Relaxed structures from a DFT study of Au on B's site at the B core of the 30° Shockley partial in BAs (F-43m)

They can include metastable forms and reference structures, such as a clean host or a free molecule. Learned potentials proposed many of the starting structures, and made any amorphous part.

The defect in the perfect supercell (As288AuB287, charge -2), relaxed in r2SCAN:
576
Lattice="17.5808 -16.5754 0 17.5808 16.5754 0 0 0 13.5337" pbc="T T T"
As 17.579 -14.502 0
B 19.53 -13.814 0
As 13.673 -11.734 0.001
As 19.529 -11.742 0.001
B 21.479 -11.055 0
B 15.626 -11.046 0
As 9.766 -8.974 -0.001
As 15.624 -8.976 0
As 21.479 -8.982 0.002
B 11.719 -8.284 -0.001
B 17.577 -8.287 0
B 23.427 -8.294 0.001
As 11.719 -6.213 -0.001
As 17.574 -6.216 0
As 23.387 -6.214 0.032
B 7.814 -5.521 -0.001
B 13.671 -5.524 -0.001
B 19.524 -5.526 0.001
B 25.317 -5.543 0.015
As 7.813 -3.45 -0.001
As 13.673 -3.452 -0.001
As 19.533 -3.454 0
B 3.905 -2.762 -0.001
B 9.766 -2.76 -0.001
B 15.627 -2.764 -0.001
B 21.487 -2.764 -0.001
B 27.338 -2.683 0.015
As 3.904 -0.691 -0.001
As 9.767 -0.688 -0.001
As 15.629 -0.693 -0.001
As 21.489 -0.692 0
As 27.328 -0.64 0.032
B -0.002 0 0.001
B 5.858 0 0
B 11.721 0.002 -0.001
B 17.582 -0.002 -0.001
B 23.442 0.002 -0.001
B 29.301 0.016 0.001
As 5.857 2.07 -0.001
As 11.721 2.074 -0.001
As 17.583 2.07 -0.001
As 23.441 2.074 0
As 29.301 2.082 0.002
B 7.812 2.762 0.001
B 19.536 2.762 -0.001
B 25.392 2.774 0.001
B 31.256 2.773 0
As 13.677 4.829 0.001
As 19.536 4.834 -0.001
As 25.392 4.843 0
B 9.767 5.534 0.001
B 15.63 5.523 0
B 21.489 5.527 -0.001
B 27.346 5.531 0
As 15.629 7.596 -0.001
As 21.489 7.599 -0.001
B 17.584 8.286 0
B 23.441 8.292 -0.001
As 17.586 10.359 0.001
As 23.443 10.363 -0.001
B 19.538 11.049 -0.001
As 19.532 13.122 -0.001
B 15.617 13.81 0.001
B 11.757 8.242 0.053
B 13.728 11.031 0.053
As 11.856 10.263 0.215
B 16.601 -13.812 1.692
As 16.6 -11.74 1.692
As 22.463 -11.741 1.691
B 18.552 -11.051 1.692
B 12.695 -11.044 1.692
As 12.695 -8.974 1.692
As 18.551 -8.98 1.693
As 24.417 -8.977 1.69
B 8.79 -8.283 1.691
B 14.647 -8.285 1.691
B 20.5 -8.289 1.694
As 8.791 -6.212 1.69
As 14.646 -6.214 1.691
As 20.483 -6.216 1.705
As 26.378 -6.216 1.677
B 10.742 -5.522 1.69
B 16.598 -5.526 1.692
B 22.418 -5.529 1.71
B 28.352 -5.545 1.745
As 4.883 -3.451 1.69
As 10.743 -3.451 1.691
As 16.603 -3.455 1.691
As 22.46 -3.455 1.693
As 28.327 -3.459 1.677
B 6.836 -2.76 1.691
B 12.696 -2.762 1.69
B 18.556 -2.764 1.691
B 24.421 -2.765 1.683
B 30.278 -2.764 1.689
As 0.977 -0.69 1.692
As 6.836 -0.69 1.691
As 12.698 -0.69 1.69
As 18.559 -0.693 1.691
As 24.418 -0.686 1.693
As 30.275 -0.69 1.69
B 2.929 0.001 1.692
B 8.79 0 1.692
B 14.653 -0.004 1.69
B 20.512 -0.001 1.691
B 26.359 0.046 1.71
B 32.229 0.001 1.691
As 2.929 2.073 1.691
As 8.79 2.071 1.691
As 14.654 2.066 1.691
As 20.513 2.071 1.691
As 26.361 2.099 1.705
As 32.229 2.073 1.691
B 4.881 2.763 1.691
B 10.744 2.761 1.692
B 16.607 2.759 1.691
B 22.465 2.765 1.691
B 28.322 2.774 1.694
As 10.748 4.831 1.692
As 16.607 4.831 1.691
As 22.465 4.837 1.691
As 28.323 4.842 1.693
B 6.835 5.525 1.691
B 12.716 5.486 1.716
B 18.561 5.524 1.691
B 24.417 5.533 1.692
As 12.716 7.543 1.715
As 18.561 7.596 1.691
As 24.417 7.603 1.691
B 8.791 8.287 1.689
B 14.662 8.28 1.699
B 20.514 8.289 1.691
As 14.708 10.36 1.715
As 20.517 10.361 1.691
B 16.647 11.046 1.716
B 22.468 11.053 1.69
As 16.608 13.12 1.692
B 18.558 13.814 1.692
As 17.579 -14.503 3.383
B 19.532 -13.812 3.383
As 13.67 -11.739 3.383
As 19.532 -11.741 3.383
B 21.485 -11.05 3.383
B 15.623 -11.049 3.383
As 9.765 -8.973 3.383
As 15.622 -8.978 3.384
As 21.485 -8.978 3.383
B 11.718 -8.283 3.383
B 17.573 -8.288 3.384
B 23.439 -8.288 3.382
As 11.717 -6.213 3.382
As 17.567 -6.216 3.388
As 23.435 -6.215 3.381
B 7.816 -5.521 3.381
B 13.668 -5.524 3.382
B 19.513 -5.527 3.391
B 25.398 -5.532 3.374
As 7.814 -3.45 3.382
As 13.672 -3.453 3.382
As 19.531 -3.454 3.385
As 25.399 -3.457 3.377
As 31.255 -3.456 3.381
B 3.909 -2.76 3.383
B 9.767 -2.761 3.383
B 15.626 -2.766 3.381
B 21.486 -2.762 3.384
B 27.355 -2.763 3.374
As 3.908 -0.689 3.383
As 9.768 -0.69 3.383
As 15.629 -0.697 3.381
As 21.487 -0.69 3.385
As 27.344 -0.685 3.381
As 33.207 -0.692 3.382
B -0.002 0 3.383
B 5.86 0.002 3.383
B 11.721 -0.002 3.383
B 17.582 -0.003 3.382
B 23.44 0.002 3.384
B 29.3 0.002 3.382
As 5.86 2.074 3.383
As 11.723 2.068 3.384
As 17.584 2.068 3.382
As 23.44 2.076 3.385
As 29.298 2.074 3.383
B 13.684 2.743 3.391
B 7.814 2.763 3.383
B 19.536 2.762 3.382
B 25.389 2.784 3.39
B 31.252 2.765 3.383
As 7.815 4.836 3.382
As 13.686 4.806 3.393
As 19.537 4.833 3.381
As 25.389 4.849 3.388
B 9.77 5.524 3.383
B 15.635 5.516 3.386
B 21.49 5.527 3.382
B 27.345 5.533 3.384
As 9.77 7.597 3.381
As 15.637 7.59 3.385
As 21.491 7.599 3.382
B 11.729 8.279 3.386
B 17.592 8.285 3.386
B 23.442 8.294 3.381
As 11.719 10.361 3.415
As 17.611 10.359 3.393
As 23.446 10.365 3.381
B 13.684 11.046 3.386
B 19.556 11.05 3.391
As 19.538 13.123 3.384
B 15.628 13.811 3.383
B 16.601 -13.812 5.074
As 16.601 -11.741 5.074
As 22.464 -11.739 5.074
B 18.553 -11.05 5.074
B 12.693 -11.047 5.074
As 12.693 -8.976 5.074
As 18.553 -8.979 5.074
As 24.418 -8.976 5.074
B 8.789 -8.281 5.075
B 14.644 -8.286 5.075
B 20.506 -8.288 5.074
As 8.79 -6.211 5.074
As 14.64 -6.215 5.075
As 20.503 -6.216 5.074
As 26.373 -6.215 5.074
B 10.742 -5.522 5.075
B 16.588 -5.526 5.074
B 22.461 -5.528 5.074
B 28.333 -5.531 5.074
As 4.887 -3.45 5.074
As 10.743 -3.452 5.074
As 16.6 -3.455 5.074
As 22.466 -3.454 5.074
As 28.324 -3.455 5.074
B 6.838 -2.759 5.074
B 12.696 -2.763 5.075
B 18.554 -2.763 5.074
B 24.423 -2.767 5.074
B 30.279 -2.765 5.074
As 0.976 -0.69 5.074
As 6.838 -0.688 5.074
As 12.698 -0.694 5.074
As 18.557 -0.692 5.074
As 24.419 -0.692 5.074
As 30.275 -0.692 5.074
B 2.929 0.001 5.074
B 8.791 0.001 5.074
B 14.656 -0.014 5.075
B 20.509 0.001 5.074
B 26.372 0.004 5.074
B 32.229 -0.001 5.074
As 2.929 2.073 5.074
As 8.792 2.073 5.074
As 14.66 2.05 5.074
As 20.511 2.072 5.074
As 26.367 2.079 5.074
As 32.228 2.072 5.074
B 4.883 2.764 5.074
B 10.746 2.761 5.074
B 16.609 2.755 5.074
B 22.463 2.766 5.074
B 28.322 2.767 5.074
As 10.747 4.833 5.074
As 16.612 4.827 5.074
As 22.464 4.839 5.074
As 28.321 4.838 5.074
B 6.837 5.526 5.074
B 12.706 5.512 5.074
B 18.565 5.521 5.074
B 24.413 5.542 5.074
As 12.702 7.587 5.074
As 18.568 7.593 5.074
As 24.416 7.608 5.074
B 8.793 8.287 5.074
B 14.658 8.283 5.074
B 20.52 8.288 5.074
As 14.662 10.359 5.074
As 20.534 10.361 5.074
B 16.619 11.048 5.074
B 22.478 11.053 5.075
As 16.607 13.121 5.074
B 18.56 13.813 5.074
As 11.719 10.361 6.734
As 17.579 -14.503 6.766
B 19.532 -13.812 6.766
As 13.67 -11.739 6.766
As 19.532 -11.741 6.766
B 21.485 -11.05 6.766
B 15.623 -11.049 6.766
As 9.765 -8.973 6.766
As 15.622 -8.978 6.765
As 21.485 -8.978 6.766
B 11.718 -8.283 6.766
B 17.573 -8.288 6.765
B 23.439 -8.288 6.767
As 11.717 -6.213 6.767
As 17.566 -6.216 6.761
As 23.435 -6.215 6.767
B 7.816 -5.521 6.768
B 13.668 -5.524 6.767
B 19.513 -5.527 6.758
B 25.398 -5.533 6.775
As 7.814 -3.45 6.767
As 13.672 -3.453 6.767
As 19.531 -3.454 6.764
As 25.399 -3.457 6.771
As 31.255 -3.456 6.767
B 3.909 -2.76 6.766
B 9.767 -2.761 6.766
B 15.627 -2.766 6.768
B 21.486 -2.762 6.765
B 27.355 -2.763 6.775
As 3.908 -0.689 6.766
As 9.768 -0.69 6.766
As 15.629 -0.697 6.768
As 21.487 -0.69 6.764
As 27.344 -0.685 6.767
As 33.207 -0.692 6.767
B -0.002 0 6.766
B 5.86 0.002 6.766
B 11.721 -0.002 6.766
B 17.582 -0.003 6.767
B 23.44 0.002 6.765
B 29.3 0.002 6.767
As 5.86 2.074 6.766
As 11.723 2.068 6.765
As 17.584 2.068 6.767
As 23.44 2.076 6.764
As 29.298 2.074 6.766
B 13.684 2.743 6.758
B 7.814 2.763 6.766
B 19.536 2.762 6.767
B 25.389 2.784 6.758
B 31.252 2.765 6.766
As 7.815 4.836 6.767
As 13.686 4.806 6.755
As 19.537 4.833 6.767
As 25.389 4.849 6.761
B 9.77 5.524 6.766
B 15.635 5.516 6.762
B 21.49 5.527 6.767
B 27.345 5.533 6.765
As 9.77 7.597 6.768
As 15.637 7.59 6.763
As 21.491 7.599 6.767
B 11.729 8.279 6.762
B 17.592 8.285 6.762
B 23.442 8.294 6.768
As 17.611 10.359 6.755
As 23.446 10.365 6.768
B 13.685 11.046 6.762
B 19.556 11.05 6.758
As 19.538 13.123 6.765
B 15.628 13.811 6.766
As 20.483 -6.216 8.444
B 22.418 -5.529 8.439
B 28.352 -5.545 8.404
B 26.359 0.046 8.439
As 26.361 2.099 8.444
B 12.716 5.486 8.433
As 12.716 7.543 8.434
B 14.662 8.279 8.449
As 14.708 10.36 8.434
B 16.647 11.046 8.433
B 16.601 -13.812 8.457
As 16.6 -11.74 8.457
As 22.463 -11.741 8.458
B 18.552 -11.051 8.457
B 12.695 -11.044 8.457
As 12.695 -8.974 8.457
As 18.551 -8.98 8.456
As 24.417 -8.977 8.459
B 8.79 -8.283 8.458
B 14.647 -8.285 8.458
B 20.5 -8.289 8.455
As 8.791 -6.212 8.459
As 14.646 -6.214 8.458
As 26.378 -6.216 8.472
B 10.742 -5.522 8.459
B 16.598 -5.526 8.457
As 4.883 -3.451 8.459
As 10.743 -3.451 8.459
As 16.603 -3.456 8.458
As 22.46 -3.455 8.455
As 28.327 -3.46 8.472
B 6.836 -2.76 8.458
B 12.696 -2.762 8.459
B 18.556 -2.764 8.458
B 24.421 -2.765 8.466
B 30.278 -2.764 8.46
As 0.977 -0.69 8.457
As 6.836 -0.69 8.458
As 12.698 -0.69 8.459
As 18.559 -0.693 8.458
As 24.418 -0.686 8.455
As 30.275 -0.69 8.459
B 2.929 0.001 8.457
B 8.79 0 8.457
B 14.653 -0.004 8.459
B 20.512 -0.001 8.458
B 32.229 0.001 8.458
As 2.929 2.073 8.457
As 8.79 2.071 8.457
As 14.654 2.066 8.458
As 20.513 2.071 8.458
As 32.229 2.073 8.458
B 4.881 2.763 8.457
B 10.744 2.761 8.457
B 16.607 2.759 8.458
B 22.465 2.765 8.458
B 28.322 2.774 8.455
As 10.748 4.831 8.456
As 16.607 4.831 8.458
As 22.465 4.837 8.458
As 28.323 4.842 8.456
B 6.835 5.526 8.458
B 18.561 5.524 8.458
B 24.417 5.533 8.457
As 18.561 7.596 8.458
As 24.417 7.603 8.458
B 8.791 8.287 8.46
B 20.514 8.289 8.458
As 20.517 10.361 8.458
B 22.468 11.053 8.459
As 16.608 13.12 8.456
B 18.558 13.814 8.457
As 11.856 10.263 9.934
As 17.579 -14.502 10.149
B 19.53 -13.814 10.149
As 13.673 -11.734 10.148
As 19.529 -11.742 10.148
B 21.479 -11.055 10.149
B 15.626 -11.046 10.149
As 9.766 -8.974 10.15
As 15.625 -8.976 10.149
As 21.479 -8.982 10.147
B 11.719 -8.284 10.15
B 17.577 -8.287 10.149
B 23.427 -8.294 10.147
As 17.574 -6.216 10.149
As 23.387 -6.214 10.117
B 13.671 -5.523 10.15
B 19.524 -5.526 10.147
B 25.317 -5.543 10.134
As 13.673 -3.452 10.15
As 19.533 -3.454 10.149
B 3.905 -2.762 10.15
B 15.627 -2.764 10.15
B 21.487 -2.764 10.149
B 27.339 -2.683 10.134
As 3.904 -0.691 10.15
As 9.767 -0.688 10.15
As 21.489 -0.692 10.149
As 27.328 -0.64 10.117
B -0.002 0 10.148
B 5.858 0 10.149
B 17.582 -0.002 10.15
B 23.442 0.002 10.149
B 29.301 0.016 10.147
As 5.857 2.07 10.15
As 17.583 2.07 10.15
As 23.441 2.074 10.149
As 29.301 2.082 10.147
B 7.812 2.762 10.148
B 19.536 2.762 10.15
B 25.392 2.774 10.148
B 31.256 2.773 10.149
As 13.677 4.829 10.148
As 19.536 4.834 10.15
As 25.392 4.843 10.149
B 9.767 5.534 10.148
B 15.631 5.523 10.149
B 21.489 5.527 10.15
B 27.346 5.531 10.149
As 15.629 7.596 10.149
As 21.489 7.599 10.15
B 11.757 8.242 10.095
B 17.584 8.286 10.149
B 23.441 8.292 10.15
As 17.587 10.359 10.147
B 13.728 11.031 10.095
B 15.617 13.81 10.148
As 11.719 -6.213 10.15
B 7.814 -5.521 10.15
As 7.813 -3.45 10.15
As 25.403 -3.459 10.157
As 31.243 -3.46 10.154
B 9.766 -2.76 10.15
As 15.629 -0.694 10.15
As 33.208 -0.688 10.15
B 11.721 0.002 10.15
As 11.721 2.074 10.15
B 13.678 2.759 10.15
As 7.811 4.832 10.151
As 9.77 7.609 10.154
As 23.443 10.364 10.15
B 19.538 11.049 10.15
As 19.532 13.122 10.15
B 16.611 -13.795 11.841
As 22.446 -11.764 11.841
As 16.608 -11.731 11.841
B 12.695 -11.045 11.841
B 18.557 -11.045 11.841
As 12.695 -8.975 11.841
As 18.556 -8.975 11.841
As 24.384 -9.03 11.841
B 8.79 -8.283 11.841
B 14.648 -8.285 11.841
B 20.506 -8.287 11.841
B 26.305 -8.331 11.841
As 26.102 -6.31 11.841
As 8.79 -6.212 11.841
As 14.647 -6.214 11.841
As 20.501 -6.214 11.841
B 10.743 -5.522 11.841
B 16.598 -5.526 11.841
B 22.449 -5.527 11.841
Au 28.314 -5.518 11.841
As 4.883 -3.451 11.841
As 10.743 -3.451 11.841
As 16.603 -3.454 11.841
As 22.465 -3.455 11.841
As 28.323 -3.168 11.841
B 6.836 -2.76 11.841
B 12.697 -2.761 11.841
B 18.556 -2.764 11.841
B 24.419 -2.763 11.841
B 30.296 -2.685 11.841
As 0.971 -0.695 11.841
As 6.836 -0.688 11.841
As 12.698 -0.69 11.841
As 18.559 -0.692 11.841
As 24.419 -0.69 11.841
As 30.314 -0.642 11.841
B 2.922 -0.006 11.841
B 8.79 0.003 11.841
B 14.653 -0.003 11.841
B 20.512 -0.001 11.841
B 26.369 0.017 11.841
B 32.253 0.043 11.841
As 2.921 2.062 11.841
As 8.791 2.075 11.841
As 14.653 2.067 11.841
As 20.512 2.071 11.841
As 26.367 2.083 11.841
As 32.246 2.097 11.841
B 4.869 2.748 11.841
B 10.744 2.768 11.841
B 16.607 2.761 11.841
B 22.465 2.765 11.841
B 28.323 2.77 11.841
As 10.745 4.842 11.841
As 16.605 4.833 11.841
As 22.465 4.837 11.841
As 28.323 4.84 11.841
B 6.804 5.489 11.841
B 12.702 5.531 11.841
B 18.559 5.525 11.841
B 24.417 5.533 11.841
As 12.696 7.605 11.841
As 18.559 7.597 11.841
As 24.417 7.602 11.841
B 14.653 8.286 11.841
B 20.513 8.289 11.841
As 14.642 10.357 11.841
As 20.515 10.361 11.841
B 16.599 11.043 11.841
B 22.466 11.053 11.841
As 16.595 13.117 11.841
B 18.55 13.809 11.841
As 25.403 -3.459 13.526
As 31.243 -3.46 13.529
As 33.208 -0.688 13.532
B 13.678 2.759 13.532
As 7.811 4.832 13.532
As 9.77 7.609 13.528
